{"compound": "gas-phase oxidative addition Ru(cymene) + HF → RuH(cymene)F", "system": "cymene: p-cymene", "method": "ωB97X-D3(BJ)", "F-H distance (broken bond, in the product) [Å]": 2.50, "F-H Mayer bond order (broken bond, in the product)": 0.00, "Ru-F distance (new bond in the product) [Å]": 1.93, "Ru-F Mayer bond order (new bond in the product)": 0.64, "Ru-H distance (new bond in the product) [Å]": 1.60, "Ru-H Mayer bond order (new bond in the product)": 0.94}